First-principles data

crystal	system	method	remark	effective correlation energy U [eV]
an interstitial O2 molecule in amorphous InGaZnO4 of low density (4.75 g/cm³)	at a site beside a void where it rests at charge 0 as a triplet O2 molecule, with O bonded to no metal, and O bonded to Zn at 2.45 Å	DFT (r2SCAN)	a learned potential made the glass; not checked against measurements, and a related check on crystals missed; one site in one model; includes a lasting rearrangement of the glass; in a larger cell the conduction band may take its electrons	0.69